First-principles data

H interstitial in amorphous In-Al-Zn-O (In:Al:Zn = 3:1:2), q = -1, H–In = 1.88 and 1.94 Å, nearest O at 2.69 Å from H
functional: DFT (r2SCAN)
remark: a learned potential made the glass; this method's wavenumbers just missed their lab check
highest harmonic wavenumber of H: 1565 cm-1
Bader charge of H: -0.48 e

N2O on Cp-precovered Ir(111) (1.9 Cp/nm²), 1.61 nm² surface supercell
functional: rev-vdW-DF2
remark: this method missed its lab check on clean surfaces; the layer rearranges into a lower form than its reference; the clean surface's cell may differ in width
change in adsorption energy from the clean surface (positive if weaker): -0.28 eV

zincblende indium monophosphide (F-43m), Si atom occupying an In lattice site adjacent to a Cd atom occupying an In lattice site, charge 0, Cs symmetry, atom: the defect's Si, with 4 P as neighbours
functional: DFT (r2SCAN)
remark: further local modes may be missing
on-site force constant (stiffest axis, with all other atoms held): 12.8 eV/Å²
on-site force constant (middle axis, with all other atoms held): 11.6 eV/Å²
on-site force constant (softest axis, with all other atoms held): 11.4 eV/Å²

Mn occupying Al sites at the coincidence-lattice interface of IrAl(110) against Ta-terminated TaN(0001) (WC structure), areal solute density 1/1.14 nm⁻², commensurate 9:16 surface cells, θ = 5.9°, ε(TaN) = -0.4%, -4.2%
functional: DFT (r2SCAN)
remark: this method missed its lab check; an idealized interface, with no sites tried inside the TaN; the host has moments that may be an artifact; the conductor would break within itself first
Rice-Wang change in the work of separation per solute atom (negative if embrittling) (solute on the TaN fracture surface): 2.81 eV
change in the work of separation per area (solute on the TaN fracture surface): 0.39 J/m²

near-interfacial O_i defect in an a-Al2O3/a-InGaZnO4 stack, depth of 4.4 Å in amorphous InGaZnO4 from interface 1, 2 O neighbor(s) in charge state +2, 2 Ga and 1 Zn neighbor(s) in charge state -2
functional: DFT (r2SCAN)
remark: one site in one model; a metastable level in HSE06; the glass itself may hold the carrier; includes a wider rearrangement of the stack; its depth differs with its charge; the same calculation in HSE06 missed its lab check
transition level above valence band of amorphous InGaZnO4 (+2/+1): 0.13 eV

SiO2(101) (α-cristobalite, 4.9 single silanols/nm²), band of the Si-O stretch of OH bonded to Si (mixed with the bend of OH bonded to Si; the lower in wavenumber of 2 such; 2 modes per cell) at the reacting site after the step O-H* + SiMe3(OEt) → O-SiMe2(OEt)* + CH4, 1.6 nm² supercell
functional: DFT-PBEsol
remark: the product may have lower forms
mean length of the stretching bonds: 1.631 Å

pristine β-Ga2O3(010), I atom (bonded to 2 Ga of the surface) of reacted SiH2I2 (split into SiH2 (on O) and 2 × I (on Ga)), surface concentration Γ = 0.73 nm⁻²
functional: HSE06 ΔSCF on r2SCAN+rVV10 geometries
remark: its lab check passed, but had no case like this; the surface is metastable, as it has a lower form; other products may be lower
core-level I 3d5/2 binding energy (from the vacuum level of the adsorbate-free surface, calibrated to one measured line): 626.19 eV

nitrided SiO2/4H-SiC(11-20), C atom (bonded to 1 C at 1.67 Å and 3 Si at 1.93 to 1.94 Å; bonded to the added C; 5.1 Å into the 4H-SiC from the interface) at C on Si's site (charge 0; 3.7 Å into the 4H-SiC from the interface) in a stack
functional: HSE06 ΔSCF
remark: atoms' shifts narrowly missed their lab check; one small model of the interface
core-level C 1s binding-energy shift (relative to the same atom without the defect): 0.67 eV

bare tungsten (110) substrate, band of the C-H stretch of CH bonded to two C and Ru (5 modes per cell) at the reacting site after the step RuCp2 → Ru(C5H5)* + C5H5*, 1.1 nm² supercell
functional: r2SCAN+rVV10
remark: the product may have lower forms
mean length of the stretching bonds: 1.081 Å
Cartesian force constant between the bond's two atoms (along the bond): 33.9 eV/Å²

AlI3(ads) on Al3Ti(110) (Al-term., 3.6 N(CH3)2/nm² preadsorbed), 1.4 nm² surface supercell
functional: optB88-vdW//rev-vdW-DF2
remark: the same calculation in rev-vdW-DF2 missed its lab check on clean surfaces; the layer rearranges into a higher form than its reference, and a lower one may exist; an adsorbed state may be short-lived; it may split as it lands
change in adsorption energy from the clean surface (positive if weaker): 0.84 eV

the aqueous equilibrium [Hg(CH3N5)(OH)(H2O)2]⁺ + CH2N5⁻ ⇌ [Hg(CH2N5)2(H2O)3], ligand, in any protonation state: 5-aminotetrazolate
functional: PBE0-D3(BJ)/SMD//B3LYP-D4 with 12 explicit outer waters
remark: the same calculation in ωB97M-V/SMD missed its lab check; the method's mean absolute error on like measurements is 3.3 log units
log10 of the binding constant at 25 °C: 8.7

amorphous indium zinc oxide with an atomic In:Zn ratio of 1:3, Zn atom (bonded to 4 O; 3.52 Å from the defect) at an O vacancy (charge +2; the missing O was bonded to 1 In and 3 Zn; nearest metals Zn at 2.1 Å, Zn at 2.1 Å, In at 2.5 Å, Zn at 2.8 Å and In at 3.3 Å)
functional: DFT (r2SCAN)
remark: such values missed their lab check; a learned potential made the glass
quadrupole coupling C_Q of ⁶⁷Zn: -16.8 MHz
field-gradient asymmetry η: 0.15

amorphous In-Ga-Zn oxide (In:Ga:Zn = 10:1:1), O atom (bonded to 4 In; 2.71 Å from the defect) at an O vacancy holding two H (charge 0; as two H on metals; the missing O was bonded to 2 In and 1 Ga; nearest metals In at 1.8 Å, In at 2.1 Å, Ga at 2.9 Å, In at 3.2 Å and In at 3.5 Å)
functional: DFT (r2SCAN)
remark: not checked against measurements; a learned potential made the glass; with the core hole its sign may differ
initial-state O 1s binding-energy shift (relative to its element's mean in the defect-free film): 0.23 eV
initial-state O 1s binding-energy shift (relative to the same atom without the defect): -0.18 eV

homogeneous gas-phase protolytic reaction between Pt(CH3O)F5 and CH3OH producing Pt(CH3O)2F4 and HF
functional: r2SCAN-D4//ωB97X-D3(BJ)
remark: the same calculation in ωB97M-V missed its lab check on activation energies; a species has a lower, rearranged form; one step's saddle wasn't found in DFT; strong spin-orbit coupling is left out
transition-state enthalpy at 298 K (relative to the separated reactants, triplet path, step 2 of 2): 31.2 kJ/mol

amorphous Si40C44H60 (SiC:H, [H] = 42 at.%), reaction Si-C + HBr → Si-Br + H-C of one molecule with one Si-C bond, at one 1.89 Å bond picked for a low product, with the attacked Si bonded to 4 C, and the leaving C to 1 H and 3 Si at angles of 84°, 113° and 116° to the bond, in the product
functional: r2SCAN+rVV10
remark: the glass is a bond-switching model
distance from the attacked Si to the leaving C: 3.48 Å
distance from the attacked Si to the molecule's Br: 2.28 Å
distance from the molecule's Br to the transferred H: 2.54 Å
distance from the leaving C to the transferred H: 1.09 Å

initially bare Si(111), with adatoms and rest atoms (2×2), then modified (added H: 2.6 per nm²), recoil ejection of SiH from the surface, kick along the outward normal to the group SiH as a whole, which has 3 Si-Si bonds to the surface and whose Si lies 2.86 Å below the highest atom, 1.54 nm² cell at 0 K, one trajectory after a recoil of 8.937 eV
functional: r2SCAN molecular dynamics
kinetic energy of the SiH along the normal (at 107.41 fs): 0.32 eV